First-principles data

r²SCAN+rVV10 run on dicobalt hexacarbonyl tert-butylacetylene adsorbed on a free monolayer of h-BN, coverage 0.74 per nm², intact finished: deformation energy of the surface = 0.02 eV, deformation energy of the adsorbate = 0.01 eV, interaction energy of the deformed adsorbate and surface = -0.73 eV, nonlocal dispersion term of the adsorption energy = -0.55 eV
harmonic transition-state theory on r²SCAN+rVV10//rev-vdW-DF2 run on Mo(NH3)F4(ad) → Mo(NH2)(HF)F3(ad) step on the Mo/N termination of β-Mo2N(001) (remark: the same calculation in rev-vdW-DF2 missed its lab check on barriers; may include the slab's own magnetism) finished: log10 of the forward rate constant in s⁻¹ (200 °C) = 0.7, log10 of the forward rate constant in s⁻¹ (300 °C) = 2.7, log10 of the forward rate constant in s⁻¹ (400 °C) = 4.0, log10 of the backward rate constant in s⁻¹ (300 °C) = 10.4